First-principles data

PBEsol on r2SCAN geometries predicts that the model's only Ta atom bonded to four O in the amorphous Ta2O5 in a stack of amorphous Ta2O5 film with TiN(001) top and bottom electrodes (remark: atoms' shifts narrowly missed their lab check; one small model of the interface; the shift's zero is unsure by a few tenths of an eV) has an initial-state Ta 4f binding-energy shift (relative to the mean line 3 to 5.5 Å from the metal in the amorphous Ta2O5) of -0.84 eV.